DFT results

| Crystal | Space group | Method | Calculated band gap [eV] |
|---|---|---|---|
| RbBa2Cr2F11 | I4/mmm | hybrid DFT (HSE06) | 5.88 |